Simulation summary

According to r2SCAN+rVV10, a bilayer of MoSiGeN4 (N-Ge-N-Mo-N-Si-N from the bottom) on MoSi2N4 with its upper layer shifted 7/12 of the cell's long diagonal from AbBcBbA AcCbCcA stacking (sites lettered from the bottom, anions in capitals, strained to a common lattice, AbBcBbA BaAcAaB is at 1/3) (remark: not checked against measurements) has an energy relative to AbBcBbA BaAcAaB stacking of 39.89 meV per unit cell, an interlayer spacing between the facing atomic planes of 3.045 Å and an electrostatic potential step (vacuum above minus below) of 565.6 mV.
At the rev-vdW-DF2 level, a bilayer of WSiGeN4 (N-Ge-N-W-N-Si-N from the bottom) on WSi2N4 midway between AbBcBbA BaAcAaB and AbBcBbA CbBaBbC stacking (stacking listed bottom to top, anions in uppercase, layers strained to a common in-plane lattice constant) (remark: not checked against measurements) shows an energy relative to AbBcBbA BaAcAaB stacking of 30.13 meV per unit cell, an interlayer spacing between the facing atomic planes of 3.041 Å and an electrostatic potential step (vacuum above minus below) of 552.4 mV.
According to r2SCAN+rVV10, a bilayer of MoSiGeN4 (N-Si-N-Mo-N-Ge-N from the bottom) on WSi2N4 midway between AbBcBbA BaAcAaB and AbBcBbA CbBaBbC stacking (stacking listed bottom to top, anions in uppercase, layers strained to a common in-plane lattice constant) (remark: not checked against measurements) has an energy relative to AbBcBbA BaAcAaB stacking of 36.90 meV per unit cell, an interlayer spacing between the facing atomic planes of 3.088 Å and an electrostatic potential step (vacuum above minus below) of -579.8 mV.
According to rev-vdW-DF2, a bilayer of WSiGeN4 (N-Si-N-W-N-Ge-N from the bottom) on WSiGeN4 (N-Ge-N-W-N-Si-N from the bottom) in AbBcBbA AcCbCcA stacking (stacking sequence read from the bottom up, capital letters denote anions) (remark: not checked against measurements) has an energy relative to AbBcBbA BaAcAaB stacking of 86.28 meV per unit cell and an interlayer spacing between the facing atomic planes of 3.488 Å.